Simulation summary

MgVN$_2$ (#166), ferromagnetic (0001) planes stacked antiferromagnetically; HISS; maximum spin magnetic moment on a single atom 0.895 μ_B
GdCuSTe (#166), uniaxial [0001] strain of +0.5%; HSE06 hybrid DFT; maximum spin magnetic moment on a single atom 6.870 μ_B
TmAgTe2 (R-3m); HSEsol; maximum spin magnetic moment on a single atom 1.371 μ_B
Cu$_2$CoI$_4$ (#42), +2.25% (001) biaxial strain, out-of-plane dimension fixed; DFT-LDA; maximum spin magnetic moment on a single atom 2.142 μ_B